Formula, Space group, System, Method, Remark, Result
Zr₅Sn₃, P6₃/mcm, "Sb incorporated on the Sn sublattice (Sb_Sn), substituted fraction x = 1/12", r2SCAN, -, lattice constant a 8.516 angstrom; c-axis lattice parameter 5.800 angstrom; average distance from the dopant site to its 11 nearest neighbors 3.098 angstrom; relative variation of the volume per atom -0.118 %
Cu7GaSi2, I4/mmm, -, r2SCAN+SOC, -, DOS near EF (about ±0.2 eV) 0.276 states/eV per atom
Na₂CdSTe (11-20), P3m1, 6.8 Å thick film, PBEsol, -, ionization energy 4.81 eV
scheelite-type sodium rhenate(VII), -, "(001) face, 8.7 Å thick film", SCAN, -, ionization energy 8.45 eV
SrB₂MnO₆, R-3, "neutral B antisite on the Mn site (B_Mn), 40-atom cell, μi = μi(pure element)", r2SCAN+rVV10, doubtful: it includes the strain energy of another functional's geometry, E_f 3.17 eV
Sc₂InAl₂N₅ (010), Imm2, 8.8 Å thick film, optPBE-vdW, -, theoretical band gap Eg 1.61 eV
InAsF6, R-3, "(11-20) surface, 15.2 Å film", r2SCAN, -, theoretical band gap Eg 4.11 eV
Ag₂CdGeSTe₃, Ama2, -, vdW-DF-cx, -, theoretical band gap Eg 0.00 eV